DFT results

Ba3YSb3 (C2/c), Sr-on-Ba substitution (4-fold site), 1-in-12 replacement | PBEsol | substitutional energy 0.09 eV
Ru3Te8 (R-3), neutral vacancy on the Ru sublattice, 33-atom supercell | HSE06 | calculated HOMO-LUMO gap 0.000 eV
VPd2Zn (P4/mmm) | r2SCAN | density of electronic states g(E) within roughly 0.2 eV on either side of the Fermi level 0.597 states/eV per atom | ⟨v_F⟩ 4.066 10⁵ m/s
Fe5Si3 (Im-3m) | PBEsol+SOC | density of electronic states g(E) within roughly 0.4 eV on either side of the Fermi level 0.627 states/eV per atom | maximum spin magnetic moment on a single atom 2.394 Bohr magnetons | magnitude of the largest atomic orbital magnetic moment 0.048 Bohr magnetons [measured: Fe5Si3 (Mn5Si3 type, P63/mcm): ordered moment = 1.05 μB (for Fe, one of two inequivalent Fe sites)]